Crystal & Case & Functional & Remark & Activation energy, taken as the largest minimum-to-saddle rise [eV] & Back-reaction barrier, largest climb from a minimum to a saddle point [eV] \\
\hline
amorphous SiO$_2$ with a surface OH density of 4.1 nm⁻² & reaction O-H* + O-Si(OH)3* → (O)2Si(OH)2* + H2O (condensation; following O-H* + SiCl4 → O-SiCl3* + HCl and then O-SiCl3* + H2O → O-SiCl2(OH)* + HCl and then O-SiCl2(OH)* + H2O → O-SiCl(OH)2* + HCl and then O-SiCl(OH)2* + H2O → O-Si(OH)3* + HCl; the grafted Si is bonded to one O of the surface), 1.45 nm² cell & RPBE//r2SCAN+rVV10 & not checked against measurements; one patch of a glass that a learned potential made & 1.29 & 1.08 \\